Ba₂O₆SnV (I4/mmm) | r2SCAN+U | electron DOS mass mde 5.4 m0 | effective conduction band density of states (300 K) 3.1e+20 per cm³ | energy of the next same-spin conduction band above the lowest conduction band 0.11 eV | hole effective mass 7.0 m0 | effective hole mass for density of states calculations 6.2 m0 | effective density of states for holes at T = 300 K 3.8e+20 per cm³
BaS₄SrTi (P2₁/m) | r2SCAN+rVV10 | electron DOS mass mde 2.6 m0 | effective conduction band density of states (300 K) 1.1e+20 per cm³ | energy of the next conduction band above the lowest one 0.19 eV | hole effective mass 1.4 m0 | effective hole mass for density of states calculations 4.4 m0 | effective density of states for holes at T = 300 K 2.3e+20 per cm³
BaAl2O4 (P212121) | r2SCAN | electron DOS mass mde 0.46 m0 | effective conduction band density of states (300 K) 7.9e+18 per cm³ | energy of the next conduction band above the lowest one 1.12 eV | hole effective mass 4.8 m0 | effective hole mass for density of states calculations 7.6 m0 | effective density of states for holes at T = 300 K 5.3e+20 per cm³
miguelromeroite (Mn₅(HAsO₄)₂(AsO₄)₂·4H₂O) | r2SCAN+U | electron DOS mass mde 0.28 m0 | effective conduction band density of states (300 K) 3.7e+18 per cm³ | energy of the next same-spin conduction band above the lowest conduction band 1.38 eV | energy of the opposite-spin conduction band minimum above the CBM 0.08 eV | effective hole mass for density of states calculations 13 m0 | effective density of states for holes at T = 300 K 1.2e+21 per cm³
HO₅STl (P1) | r2SCAN | electron DOS mass mde 0.52 m0 | effective conduction band density of states (300 K) 9.5e+18 per cm³ | energy of the next conduction band above the lowest one 2.66 eV | hole effective mass 4.5 m0 | effective hole mass for density of states calculations 6.2 m0 | effective density of states for holes at T = 300 K 3.8e+20 per cm³
AgCsF₆Si (P312) | r2SCAN | electron DOS mass mde 0.69 m0 | effective conduction band density of states (300 K) 1.4e+19 per cm³ | energy of the next conduction band above the lowest one 3.12 eV | hole effective mass 29 m0 | effective hole mass for density of states calculations 30 m0 | effective density of states for holes at T = 300 K 4.2e+21 per cm³
cubic B₇BrMn₃O₁₃ | r2SCAN+U | electron DOS mass mde 1.3 m0 | effective conduction band density of states (300 K) 3.6e+19 per cm³ | energy of the next same-spin conduction band above the lowest conduction band 0.20 eV | hole effective mass 29 m0 | effective hole mass for density of states calculations 18 m0 | effective density of states for holes at T = 300 K 1.9e+21 per cm³
UO3 (Pm-3m) | r2SCAN | electron DOS mass mde 14 m0 | effective conduction band density of states (300 K) 1.3e+21 per cm³ | energy of the next conduction band above the lowest one 0.08 eV | hole effective mass 0.85 m0 | effective hole mass for density of states calculations 1.8 m0 | effective density of states for holes at T = 300 K 6.2e+19 per cm³